Simulation summary

DFT-r2SCAN run on SmAuSn intermetallic (space group P6₃mc) finished: interband ε2 (0.5 eV) = 1.5, interband ε2 (0.75 eV) = 9.6, interband ε2 (1 eV) = 20, interband ε2 (1.25 eV) = 15, interband ε2 (1.5 eV) = 16, interband ε2 (2 eV) = 33